First-principles data

We ran PET-OMat-S (machine-learned potential) on Mn4CN (Fdd2) and found that its Hill-averaged shear modulus GH is 92.09 GPa, its Hill Young's modulus EH is 225.7 GPa, its highest Γ-point phonon frequency of the simulation cell is 673.8 1/cm, its mixing enthalpy with respect to Pnnm Mn2N and Pnnm Mn2C is 1.138 meV/atom, its polycrystalline Poisson's ratio ν (Hill average) is 0.226 and its polycrystalline P-wave velocity is 6.112 km/s.
We ran PET-MAD-S 1.6 (machine-learned potential) on In4NP2As (R3m) and found that its Hill-averaged shear modulus GH is 30.79 GPa, its Hill Young's modulus EH is 80.69 GPa, its elastic modulus C11 is 114.2 GPa, its elastic modulus C12 is 48.78 GPa, its elastic modulus C13 is 42.26 GPa and its elastic modulus C33 is 145.1 GPa.
When RbCs2TeH (P4/mmm) is calculated with DFT-PBEsol, the Hill-averaged shear modulus GH is 9.61 GPa, the Hill Young's modulus EH is 23.26 GPa, the elastic modulus C11 is 31.88 GPa, the elastic modulus C12 is 1.40 GPa and the elastic modulus C13 is 6.19 GPa.
When In5GaP6 (P3m1) is calculated with GFN1-xTB (tight binding), the Hill-averaged shear modulus GH is 26.14 GPa, the Hill Young's modulus EH is 69.63 GPa, the elastic modulus C11 is 103.1 GPa, the elastic modulus C12 is 53.38 GPa, the elastic modulus C13 is 43.76 GPa and the elastic modulus C33 is 134.5 GPa.
When MgZnGe2As4 (I-4) is calculated with MACE-MPA-0 (machine-learned potential), the Hill-averaged shear modulus GH is 21.73 GPa, the Hill Young's modulus EH is 57.99 GPa, the elastic modulus C11 is 77.25 GPa, the elastic modulus C12 is 51.75 GPa, the elastic modulus C13 is 49.19 GPa and the elastic modulus C33 is 71.46 GPa.
We ran PET-OMat-S (machine-learned potential) on LaAuCu4 (F-43m) and found that its Hill-averaged shear modulus GH is 29.55 GPa, its Hill Young's modulus EH is 80.47 GPa, its elastic modulus C11 is 135.1 GPa, its elastic modulus C12 is 77.97 GPa, its elastic modulus C44 is 30.21 GPa and its polycrystalline Poisson's ratio ν (Hill average) is 0.362.
When Zn4SnSb (P4/mmm) is calculated with DFT-PBEsol, the Hill-averaged shear modulus GH is 23.40 GPa, the Hill Young's modulus EH is 62.04 GPa, the elastic modulus C11 is 93.72 GPa, the elastic modulus C12 is 41.20 GPa, the elastic modulus C13 is 43.12 GPa and the elastic modulus C33 is 90.56 GPa.
When Mg5SSe3Te (R3m) is calculated with SevenNet-l3i5 (machine-learned potential), the Hill-averaged shear modulus GH is 18.14 GPa, the Hill Young's modulus EH is 47.65 GPa, the elastic modulus C11 is 72.93 GPa, the elastic modulus C12 is 31.60 GPa, the elastic modulus C13 is 25.48 GPa and the elastic modulus C33 is 72.37 GPa.
When Co2SnGe2 (P-3m1) is calculated with SevenNet-l3i5 (machine-learned potential), the Hill-averaged shear modulus GH is 23.05 GPa, the Hill Young's modulus EH is 64.43 GPa, the elastic modulus C11 is 136.7 GPa, the elastic modulus C12 is 77.78 GPa, the elastic modulus C13 is 84.02 GPa and the elastic modulus C33 is 197.7 GPa.
We ran DFT-PBEsol on Au2HgSiTe4 (I-42m) and found that its Hill-averaged shear modulus GH is 15.69 GPa, its Hill Young's modulus EH is 42.97 GPa, its elastic modulus C11 is 68.97 GPa, its elastic modulus C12 is 47.40 GPa, its elastic modulus C13 is 49.62 GPa and its elastic modulus C33 is 62.34 GPa.
When ordered In0.2Al0.8P (Cm) is calculated with SevenNet-l3i5 (machine-learned potential), the Hill-averaged shear modulus GH is 38.83 GPa, the Hill Young's modulus EH is 99.38 GPa, the highest Γ-point phonon frequency of the simulation cell is 404.5 1/cm, the polycrystalline Poisson's ratio ν (Hill average) is 0.280, the Vickers hardness HV from an empirical formula is 5.863 GPa and the polycrystalline P-wave velocity is 6.648 km/s.
When Cu4P (I4/m) is calculated with MACE-MPA-0 (machine-learned potential), the Hill-averaged shear modulus GH is 28.78 GPa, the Hill Young's modulus EH is 80.39 GPa, the elastic modulus C11 is 168.3 GPa, the elastic modulus C12 is 117.5 GPa, the elastic modulus C13 is 116.9 GPa and the elastic modulus C33 is 137.1 GPa.
When beryllium oxide (F-43m) is calculated with DFT-PBEsol, the Hill-averaged shear modulus GH is 153.5 GPa, the Hill Young's modulus EH is 372.7 GPa, the E − E(P42/mnm) is -12.34 meV/atom, the polycrystalline Poisson's ratio ν (Hill average) is 0.214 and the polycrystalline P-wave velocity is 11.82 km/s. In the lab, BeO (P63mc) shows a shear modulus of 159 GPa (298 K, polycrystal average from single-crystal values), a Poisson's ratio of 0.26 (ceramic) and a longitudinal speed of sound of 11910 m/s (porosity 0.006). In the lab, BeO (phase not stated) shows a Young's modulus of 345 GPa (substrate ceramic with traces of glass).
We ran PET-MAD-S 1.6 (machine-learned potential) on ordered ZnSe0.5Te0.5 (P3m1) and found that its Hill-averaged shear modulus GH is 26.52 GPa, its Hill Young's modulus EH is 68.19 GPa, its elastic modulus C11 is 89.75 GPa, its elastic modulus C12 is 37.71 GPa, its elastic modulus C13 is 28.94 GPa and its elastic modulus C33 is 106.8 GPa.
When LiHfRhPb (F-43m) is calculated with PET-MAD-S 1.6 (machine-learned potential), the Hill-averaged shear modulus GH is 40.20 GPa, the Hill Young's modulus EH is 108.4 GPa, the elastic modulus C11 is 150.1 GPa, the elastic modulus C12 is 103.0 GPa, the elastic modulus C44 is 57.54 GPa and the polycrystalline Poisson's ratio ν (Hill average) is 0.348.
When Y3Cu2Al (P4/mmm) is calculated with SevenNet-l3i5 (machine-learned potential), the Hill-averaged shear modulus GH is 22.82 GPa, the Hill Young's modulus EH is 61.73 GPa, the elastic modulus C11 is 97.48 GPa, the elastic modulus C12 is 55.07 GPa, the elastic modulus C13 is 57.70 GPa and the elastic modulus C33 is 92.07 GPa.
We ran MACE-MPA-0+D3(BJ) (machine-learned potential) on RbZnP (P-6m2) and found that its Hill-averaged shear modulus GH is 24.16 GPa, its Hill Young's modulus EH is 60.04 GPa, its elastic modulus C11 is 104.6 GPa, its elastic modulus C12 is 42.03 GPa, its elastic modulus C13 is 10.80 GPa and its elastic modulus C33 is 49.92 GPa.
We ran MACE-MPA-0 (machine-learned potential) on Ta2Pd3Ag (P4mm) (remark: doubtful: the cell is unstable against strain in DFT) and found that its Hill-averaged shear modulus GH is 58.11 GPa, its Hill Young's modulus EH is 158.7 GPa, its elastic modulus C11 is 231.8 GPa, its elastic modulus C12 is 215.6 GPa, its elastic modulus C13 is 137.2 GPa and its elastic modulus C33 is 334.5 GPa.
When LaCoRh (Imma) is calculated with PET-OMat-S (machine-learned potential) (remark: not the ground state), the Hill-averaged shear modulus GH is 27.15 GPa, the Hill Young's modulus EH is 74.98 GPa, the polycrystalline Poisson's ratio ν (Hill average) is 0.381, the polycrystalline P-wave velocity is 3.866 km/s, the transverse elastic wave velocity in the polycrystal is 1.697 km/s and the Debye characteristic temperature from elastic data is 219.0 K.
When CaMgLa2 (Pmm2) is calculated with PET-OMat-S (machine-learned potential), the Hill-averaged shear modulus GH is 12.83 GPa, the Hill Young's modulus EH is 32.51 GPa, the polycrystalline Poisson's ratio ν (Hill average) is 0.267, the polycrystalline P-wave velocity is 3.115 km/s, the transverse elastic wave velocity in the polycrystal is 1.756 km/s and the Debye characteristic temperature from elastic data is 179.2 K.
When Rb4SSe (P4/mmm) is calculated with DFT-PBEsol, the Hill-averaged shear modulus GH is 7.53 GPa, the Hill Young's modulus EH is 19.62 GPa, the elastic modulus C11 is 26.14 GPa, the elastic modulus C12 is 13.04 GPa and the elastic modulus C13 is 10.33 GPa.
When YNi3Cu2 (P6/mmm) is calculated with SevenNet-l3i5 (machine-learned potential), the Hill-averaged shear modulus GH is 49.54 GPa, the Hill Young's modulus EH is 132.3 GPa, the elastic modulus C11 is 210.3 GPa, the elastic modulus C12 is 107.1 GPa, the elastic modulus C13 is 88.00 GPa and the elastic modulus C33 is 219.9 GPa.
When BaPt3Ga2 (P6/mmm) is calculated with PET-OMat-S (machine-learned potential), the Hill-averaged shear modulus GH is 47.56 GPa, the Hill Young's modulus EH is 124.6 GPa, the elastic modulus C11 is 160.3 GPa, the elastic modulus C12 is 62.05 GPa, the elastic modulus C13 is 87.36 GPa and the elastic modulus C33 is 211.0 GPa.
When Mg3Sb2O8 (R-3m) is calculated with PET-OMAD-S+D3(BJ) (machine-learned potential), the Hill-averaged shear modulus GH is 110.8 GPa, the Hill Young's modulus EH is 257.7 GPa, the elastic modulus C11 is 263.4 GPa, the elastic modulus C12 is 39.05 GPa, the elastic modulus C13 is 75.80 GPa and the elastic modulus C33 is 238.8 GPa.